First-principles data

Zr2WPt in P4/mmm by r²SCAN => wavelength of the dip in reflectivity 720 nm, reflectance at the dip 56 %